| compound | space group | functional | cell volume per atom [Å^3/atom] |
|---|---|---|---|
| GeO4Si | C222_1, orthorhombic | DFT (PBE) | 15 |
| Al3GaHf8 | P422, tetragonal | SevenNet-l3i5 (machine-learned potential) | 20 |